Calculated properties

- Hf2TiRh3Ni2B in Amm2: HSE06 DOS near E_F (about ±0.4 eV) 0.253 states/eV per atom, enthalpy of mixing ΔH_mix from the P-62m end members Hf3Rh3Ni2B and Ti3Rh3Ni2B 15.17 meV/atom
- ordered Rb1.5K0.5O in P-4m2: SCAN average volume per atom 24.5 A^3/atom